PBE0-D3(BJ)//ωB97X-D3(BJ) gives an intermediate of the gas-phase ligand exchange Ru(acac)3 + BH3 → RuH(acac)2 + BH2OC(CH3)(CHC(CH3)(O)) (doublet, with both the old and the new bonds; acac: acetylacetonate) (remark: not checked against measurements) an enthalpy at 298 K with respect to the infinitely separated reactants of -81.7 kJ mol⁻¹.
r2SCAN+rVV10 predicts that AlN in the flat-layer P6_3/mmc-type hexagonal structure (planarity imposed), with Mg on 16.7% and Hf on 16.7% of cation sites (-3% biaxial strain relative to the wurtzite phase's (0001) plane, one Al32Mg8Hf8N48 SQS cell) (remark: not checked against measurements) has a unit-cell parameter a of 3.139 angstrom and a lattice constant c of 4.707 angstrom.
r2SCAN+rVV10 predicts that the reaction O-GaEt2* + O → O-GaEt(CH2CH2)* + OH (hydrogen abstraction by a radical; following O-H* + GaEt3 → O-GaEt2* + C2H6; the grafted Ga is bonded to one O and one OH of the surface) on OH-terminated α-cristobalite SiO2(101) with 4.9 OH nm⁻² as single silanols (periodic cell with a 1.63 nm² cross section) (remark: not checked against measurements) has a net energy change from isolated reactants to isolated products of -0.44 eV.
rev-vdW-DF2 predicts that an ordered monolayer of the alkene C13H26O (Ge-H* + R-CH=CH2 → Ge-CH2CH2R*, R = 11-hydroxyundecyl) on (100)-oriented germanium (2x1 reconstruction, each dimer atom passivated by one hydrogen atom) (molecular coverage 3.13 nm⁻², 1 per periodic cell) (remark: this kind of calculation missed its lab check; such tilts were far too large) has a tilt angle of the tails relative to the surface normal of 58 °.
HSE06 ΔSCF on r2SCAN+rVV10 geometries predicts that a Zr atom (in C9H17N2O3Zr; bonded to 2 N and 5 C, and to 2 O of the surface) of the adsorbed product of the step O-Zr(C5H5)(NMe2)2* + O3 → O-Zr(C5H5)(NMe2)(NMeCH2-OOOH)* (earlier: ZrCp(NMe2)3 binds at O-H and loses NMe2 as HNMe2) on hydroxylated m-ZrO2(-111) slab with 4.5 bridge-bonded OH per nm² of surface (surface concentration Γ = 0.75 nm⁻²) (remark: its lab check passed, but had no case like this; its calibration, in a metal, may not carry over; the product may have lower forms; less sure for a transition metal in a compound) has a Zr 3d5/2 core-level binding energy (CLBE, from the surface's pre-adsorption vacuum level, aligned to one measured peak) of 185.68 eV.
HSE06 gives interstitial iridium in ZB GaAs (minimum-energy configuration at every charge state) a transition level ε(0/-) measured from the VBM of 1.05 eV, a rate of change with pressure of ET − EV for the (0/-1) level of -7 meV/GPa and a pressure coefficient of EC − ε(0/-1) of 124 meV/GPa.
rev-vdW-DF2 predicts that the reaction NiCp2* → Ni(Cp)* + (Cp)* on Ni/Si-terminated NiSi(111) precovered with 2.6 N(CH3)2 per nm² (simulation cell of 1.54 nm² in the surface plane) (remark: this method missed its lab check on clean surfaces' barriers; only an estimate, as no saddle converged; the clean surface's value is doubtful) has a ΔEa,app (covered − clean), with gas-phase reference states of 0.76 eV.
r2SCAN on PBEsol geometries predicts that randomly distributed substitutional P on Al sites in CuAl2 in I4/mcm (concentration 18% on the aluminum sublattice, 11.9 per 100 sites overall) (remark: many defects may have changed form on relaxing; not fully relaxed) has an electronic density of states at the Fermi energy, N(EF) of 0.27 states/(eV atom).
HSE06 gives near-interface V_O in a Hf0.5Zr0.5O2/SiO2/Si(001) heterostructure (0.6 Å into the amorphous SiO2 from interface 2, the first interface of SiO2 with Hf0.5Zr0.5O2, at a site bonded to 2 Si) (remark: one site in one model; a metastable level; the carrier is trapped on other atoms nearby; not converged with the cell's size; this method missed its lab check) a trap energy ET − EV for the +2/+1 transition, referenced to the Si valence band of 1.05 eV, a distance of the (+2/+1) trap level below EC of Si of 0.08 eV, a +2/+1 trap level above the valence band edge of amorphous SiO2 of 4.57 eV, an EC − Et (+2/+1, a-SiO2) of 2.90 eV, a +2/+1 trap level above the valence band edge of amorphous Hf0.5Zr0.5O2 of 4.15 eV and an EC − Et (+2/+1, a-Hf0.5Zr0.5O2) of 1.15 eV.
rev-vdW-DF2 gives NO adsorbed on Ir(100) (simulation cell of 1.19 nm² in the surface plane) a Φ(θ = 6.7 nm⁻²) of 6.31 eV, a mean net charge per adsorbate from Bader analysis, coverage 6.7 per nm² of -0.38 e, a Φ(θ = 8.4 nm⁻²) of 6.02 eV, a mean net charge per adsorbate from Bader analysis, coverage 8.4 per nm² of -0.35 e, a Φ(θ = 10.1 nm⁻²) of 6.00 eV and a mean net charge per adsorbate from Bader analysis, coverage 10.1 per nm² of -0.35 e.
r2SCAN on HSE06 geometries gives a substitutional iron impurity at the silicon site in 3C-SiC in F-43m (3C polytype, charge 0, spin 2, about C3v symmetry, nucleus: Fe with 4 C at 1.97 to 1.99 Å, part of the defect and with the most spin) (remark: may be spin-contaminated) a Voronoi spin population of the atom of 3.346 electrons.
optB88-vdW//rev-vdW-DF2 predicts that the dissociation of adsorbed N2H4 into adsorbed NH2NH and H on the Rh(211) surface precovered with 1.7 MeCp ligands per nm² (simulation cell of 1.78 nm² in the surface plane) (remark: the same calculation in rev-vdW-DF2 missed its lab check on clean surfaces' barriers; the layer has a lower arrangement that the search missed) has a forward barrier Ea,fwd, referenced to the adsorbed reactant of 0.71 eV and a transition-state energy relative to the separately adsorbed products of 1.16 eV.
DD-PBE0 on HSE06 geometries predicts that a substitutional silicon impurity at the hafnium site complexed with interstitial hydrogen in HfO2 in Pca2_1 (charge 0, spin 1/2, about C1 symmetry, nucleus: O with 1 Si at 1.66 Å and 2 Hf at 2.10 to 2.26 Å, 1.66 Å from the atom with the most spin) (remark: this charge is never the stable one; the electron may be partly the host's own) has a ¹⁷O hyperfine coupling (Axx + Ayy + Azz)/3 of -38.0 MHz, an anisotropic ¹⁷O hyperfine coupling constant b (A∥ = a + 2b) of -8.93 MHz and a Voronoi spin population of the atom of 0.052 electrons.
r²SCAN gives a Si dangling bond (backed by three Si, a centre of the Pb family) with added F near the interface of SiO2/Si(001) interface (model 2) (z = 1.3 Å into Si, with z = 0 at interface 2) (remark: one site in one model; the site was built around H, so may be tight; a lower structure may be missing; not checked against measurements) an E(products) − E(reactants) for passivation by atom exchange with molecular F2, with εF at silicon midgap of -4.69 eV and an energy change on passivation by HF, giving off 1/2 H2, with the Fermi level at the centre of the silicon band gap (negative if energy is released) of -1.88 eV.
HSE06 predicts that interstitial O near the a-SiO2/a-InGaZnO4 interface (model 2) (in amorphous SiO2, 1.1 Å away from interface 2, relaxed coordination 1 × In + 1 × O in charge state +1 and 3 × In in charge state -2) (remark: one site in one model; its depth differs with its charge; this method missed its lab check) has an isotropic O-17 hyperfine coupling constant of the atom with the largest spin density, charge state +1 of -45.2 MHz.
optB88-vdW//rev-vdW-DF2 predicts that CHOH* → COH* + H*, Al/Cu-terminated η2-CuAl(001), axes b < c < a (remark: not checked against measurements) has a reaction energy with each species adsorbed separately of 0.93 eV.
HSE06+rVV10 on r2SCAN+rVV10 geometries gives Hf adatom on free-standing O-doped 1H-MoSe2 monolayer (one upper-face Se replaced by O) (binding site reached from above, in-plane periodic sheet, 81 atoms per cell excluding the adatom) an E_HOMO − E_vac (atom side) of -4.56 eV and an ε_LUMO relative to E_vac on the atom's side of -3.76 eV.
HISS gives a substitutional iron impurity at the tin site in cassiterite (SnO2) (total magnetic moment 3 μB for q = +1 and 4 μB for q = 0) a mass-weighted displacement ΔQ between charge states +1 and 0 of 1.48 amu^½ Å and a maximum ionic displacement between the +1 and 0 charge states of 0.15 angstrom.
optB88-vdW//rev-vdW-DF2 gives the reaction Si2H6* + I* → SiH3SiH2* + HI* on Si-terminated Mo3Si(110) precovered with 5.9 I per nm² (simulation cell of 1.35 nm² in the surface plane) (remark: not checked against measurements; it may split as it lands) a reaction energy with each species adsorbed separately of 0.29 eV.
ωB97M-V//r2SCAN+rVV10 gives the reaction Ga* + 3 F* + 2 Hacnac(g) → Ga vacancy + GaF(acnac)2(g) + 2 HF(g) (acnac = 4-iminopent-2-en-2-olate) at a top Ga atom (originally bonded to 5 F) on GaF3(01-12) at its fivefold site (lateral cell area of 2.01 nm²) (remark: r2SCAN+rVV10 missed its lab check on which materials etch) a ΔE_rxn per atom removed (overall reaction) of 3.33 eV.
transition-state theory on ωB97M(2)//PBE0-D3(BJ) gives the gas-phase reaction Co(Me-amd)3 + H2O → Co(OH)(Me-amd)2 + HMe-amd (Me-amd: N,N'-dimethylacetamidinato) (remark: not checked against measurements; the saddle lies below the separated products; far from the other functionals; the products need a change of spin; the barrier from the reactants' complex may be much higher) a log10 of the reaction frequency per molecule (s⁻¹) in 100 Pa of co-reactant at 200 °C of -3.0, a log10 of the reaction frequency per molecule (s⁻¹) in 100 Pa of co-reactant at 300 °C of -1.9 and a log10 of the reaction frequency per molecule (s⁻¹) in 100 Pa of co-reactant at 400 °C of -1.1.
r2SCAN with semicore states predicts that an O atom (bonded to 2 In, 1 Ga and 1 Zn at 1.87 to 2.20 Å) in amorphous multicomponent oxide with In, Ga and Zn cations in a mole ratio of 2:1:3 (quenched structure 4, no defects) (remark: such values missed their lab check; a learned potential made the glass) has a ¹⁷O quadrupole coupling C_Q (eQV_zz/h) of 2.66 MHz.
ωB97M-V/C-PCM//B3LYP-D4 gives aqueous H3PO4-mediated cleavage of Si-O in SiF3-OAl(OH)3⁻, a cluster mimicking Al silicate (microsolvated by 3 extra waters, 1 mol/L etchant, associative route) (remark: this method missed its lab check; the change with temperature is unreliable; the metal has fewer neighbors than in many solids, so may react far more easily than its film; the metal may hold too few waters; forms with a further bridge, which can be much lower, were left out) a decadic logarithm of the Eyring–Polanyi rate per bond in s⁻¹ at 80 °C with etchant at 1 mol dm⁻³ of 5.9 and a decadic logarithm of the Eyring–Polanyi rate per bond in s⁻¹ at 160 °C with etchant at 1 mol dm⁻³ of 5.8.
G0W0@ωB97X-D3(BJ)//ωB97X-D3(BJ) gives gaseous ZnCl(OiPr) (name: chloro(isopropoxo)zinc) a binding energy of the occupied level numbered 1 from the HOMO, degenerate sets counted once of 10.1 eV.
r2SCAN+rVV10 gives the reaction Si-O + NH3 → Si-NH2 + H-O of one molecule with one Si-O bond in x = 1.5 composition of a-SiOₓ modeled by Si44O66 (attack on Si bonded to 4 O, cleaving one 1.63 Å bond to O that bridges 2 Si at 153°, site chosen for low product energy) (remark: the glass is a bond-switching model) a calculated electronic gap of the cell at k = 0 before the gas molecule enters of 3.04 eV, a calculated Γ-point band gap of the supercell in the pre-reaction complex of 3.11 eV, a calculated Γ-point band gap of the cell at the transition state of 2.61 eV and a calculated zone-centre energy gap of the cell at the product geometry of 3.08 eV.
HSE06 predicts that a substitutional iron impurity at the gallium site complexed with a substitutional sulfur impurity at the nitrogen site in wurtzite GaN in P6_3mc (charge +1, spin 5/2, about C3v symmetry, nucleus: Ga with 4 N at 1.94 to 1.98 Å, 4.77 Å from the atom with the most spin) (remark: the isotropic part lacks core polarization) has a principal value of A(⁶⁹Ga) closest to zero of 2.09 MHz, a ⁶⁹Ga A-tensor eigenvalue of intermediate magnitude of 2.09 MHz and a largest-magnitude principal value of the ⁶⁹Ga hyperfine tensor of 3.98 MHz.
PBEsol predicts that the band of the bend of OH bonded to two Al (the 2nd highest in wavenumber of 4 such; one mode per cell) at the reacting site after the step O-H* + HfCl4 → O-HfCl3* + HCl on OH-terminated amorphous Al2O3 (7.2 OH nm⁻²) (lateral cell size 1.1 nm²) (remark: not checked against measurements; one small patch, and a learned potential made the glass; other bonds also changed, which the equation doesn't show; the product may have lower forms) has an absolute IR intensity A per cell (E-field perpendicular to the surface) of 29 km/mol.
r2SCAN + Kubo-Greenwood on PBEsol geometries gives antisite disorder in Al3Ti in I4/mmm (D022 structure, long-range order parameter 0.00, where 1 is ordered and 0 random, begun with parallel moments, atoms at rest, averaged over directions) (remark: not checked against measurements; a cell changed shape, which a film might not allow; this functional tends to overestimate metals' moments; relaxed without spin) a ρ0↑ (↑ = spin parallel to the starting moments) of 240 μΩ-cm and a residual resistivity ρ_↓ of the spin channel antiparallel to the initial magnetic moments of 230 μΩ-cm.
PBEsol ΔSCF on r2SCAN+rVV10 geometries predicts that an Al atom (in C4H10AlO; bonded to O and C, and to 2 N of the surface) of reacted AlMe2(OiPr) (split into C4H10AlO (on Al and N) and CH3 (on Al)) on bare AlN(10-10) surface (surface concentration Γ = 0.59 nm⁻²) (remark: its lab check passed, but had no case like this; other products may be lower) has a binding energy offset of the aluminum 2p3/2 photoemission peak from the substrate's own peak of 1.35 eV.
r²SCAN gives GaN in the flat-layer P6_3/mmc-type hexagonal structure (planarity imposed), with Sr on 4.17% and Zr on 4.17% of cation sites (fully relaxed Ga44Sr2Zr2N48 supercell, one special quasi-random structure) (remark: not checked against measurements) a relative energy with respect to the wurtzite phase of 434.1 meV per formula unit.
r2SCAN with semicore states predicts that a Zn atom (bonded to 5 O at 1.94 to 2.42 Å) in amorphous multicomponent oxide with In, Ga and Zn cations in a mole ratio of 2:3:1 (quenched structure 3, no defects) (remark: such values missed their lab check; a learned potential made the glass) has a nuclear quadrupole coupling constant C_Q of ⁶⁷Zn of 20.1 MHz.
RPBE gives Cu3Sn in Pmmn (D0a, b < c < a, (010)[001] shear, other stress components relaxed) (remark: not checked against measurements) a γ_eng at τ_peak of 12.1 %.